Simulation summary

r2SCAN+U gives CrGdF6 (space group R-3, no. 148) an average QTAIM atomic volume of Gd of 15.0 Å³, an average QTAIM atomic volume of Cr of 7.4 Å³ and an average QTAIM atomic volume of F of 16.1 Å³.
r²SCAN predicts that Cr2PdBaO8 (space group P-3, no. 147) has an average QTAIM atomic volume of Ba of 23.8 Å³, an average QTAIM atomic volume of Pd of 13.5 Å³, an average QTAIM atomic volume of Cr of 7.4 Å³ and an average QTAIM atomic volume of O of 15.8 Å³.
r²SCAN predicts that Ag2PtSr8 (space group C2/m, no. 12) has an average QTAIM atomic volume of Sr of 35.1 Å³, an average QTAIM atomic volume of Pt of 65.0 Å³ and an average QTAIM atomic volume of Ag of 66.1 Å³.
r²SCAN gives Ga3Pt5Ba (space group Cmcm, no. 63) an average QTAIM atomic volume of Ba of 25.6 Å³, an average QTAIM atomic volume of Pt of 21.3 Å³ and an average QTAIM atomic volume of Ga of 12.7 Å³.
r²SCAN predicts that Pt2Ca2Sr (space group P4/mbm, no. 127) has an average QTAIM atomic volume of Sr of 25.2 Å³, an average QTAIM atomic volume of Ca of 15.0 Å³ and an average QTAIM atomic volume of Pt of 36.9 Å³.
r2SCAN+rVV10 predicts that C8H8CuN10O4 (space group P21/c, no. 14) has an average QTAIM atomic volume of Cu of 10.0 Å³, an average QTAIM atomic volume of C of 8.8 Å³, an average QTAIM atomic volume of O of 15.7 Å³, an average QTAIM atomic volume of N of 13.0 Å³ and an average QTAIM atomic volume of H of 4.8 Å³.
r²SCAN gives W2Nb4Ta3 (space group C2/m, no. 12) an average QTAIM atomic volume of Ta of 17.3 Å³, an average QTAIM atomic volume of Nb of 16.7 Å³ and an average QTAIM atomic volume of W of 19.3 Å³.
r2SCAN+rVV10 predicts that BiY2Cs3Se6 (space group C2/m, no. 12) has an average QTAIM atomic volume of Cs of 37.0 Å³, an average QTAIM atomic volume of Y of 15.6 Å³, an average QTAIM atomic volume of Bi of 24.0 Å³ and an average QTAIM atomic volume of Se of 37.3 Å³.
r²SCAN gives GaMoMn2 (space group P4/mmm, no. 123) an average QTAIM atomic volume of Mn of 12.4 Å³, an average QTAIM atomic volume of Mo of 16.9 Å³ and an average QTAIM atomic volume of Ga of 16.3 Å³.
r²SCAN gives RhPt2Ge (space group P4/mmm, no. 123) an average QTAIM atomic volume of Pt of 16.3 Å³, an average QTAIM atomic volume of Rh of 14.2 Å³ and an average QTAIM atomic volume of Ge of 11.9 Å³.
r²SCAN gives PtSi64 (space group R-3m, no. 166) an average QTAIM atomic volume of Pt of 22.8 Å³ and an average QTAIM atomic volume of Si of 20.0 Å³.
r2SCAN+rVV10 predicts that TaTl2KS4 (space group Pmn21, no. 31) has an average QTAIM atomic volume of K of 22.6 Å³, an average QTAIM atomic volume of Tl of 32.7 Å³, an average QTAIM atomic volume of Ta of 15.0 Å³ and an average QTAIM atomic volume of S of 36.2 Å³.
r²SCAN gives SnMgSe2 (space group R-3m, no. 166) an average QTAIM atomic volume of Mg of 6.5 Å³, an average QTAIM atomic volume of Sn of 23.1 Å³ and an average QTAIM atomic volume of Se of 33.6 Å³.
r²SCAN gives BiLaRa2O6 (space group R-3, no. 148) an average QTAIM atomic volume of Ra of 27.6 Å³, an average QTAIM atomic volume of La of 17.6 Å³, an average QTAIM atomic volume of Bi of 12.4 Å³ and an average QTAIM atomic volume of O of 15.2 Å³.
r2SCAN+rVV10 gives ScYTe2 (space group P-3m1, no. 164) an average QTAIM atomic volume of Y of 17.3 Å³, an average QTAIM atomic volume of Sc of 12.7 Å³ and an average QTAIM atomic volume of Te of 39.6 Å³.
r2SCAN+rVV10 predicts that AgNaKP (space group P21/m, no. 11) has an average QTAIM atomic volume of K of 21.2 Å³, an average QTAIM atomic volume of Na of 11.0 Å³, an average QTAIM atomic volume of Ag of 27.2 Å³ and an average QTAIM atomic volume of P of 38.3 Å³.